Calculated properties

r²SCAN+rVV10 gives a surface Ga atom (bonded to 3 O, and to N of the adsorbate; 1.2 Å below the adsorbate-free surface's top heavy atom) beside the adsorbed product of the step O-Zr(NEtMe)3* + H2O → O-Zr(NEtMe)2(OH)* + HNEtMe (earlier: Zr(NEtMe)4 binds at O-H and loses NEtMe as HNEtMe) on OH-terminated amorphous InGaZnO4 (6.9 OH nm⁻²) (adsorbed at an areal density of 0.86/nm²) (remark: one small patch, and a learned potential made the glass; the surface is metastable, as it has a lower form; the product may have lower forms) a shortest Ga-O bond distance of 1.82 Å, a longest Ga–O bond length of 1.87 Å and a surface–adsorbate Ga–N bond length of 1.95 Å.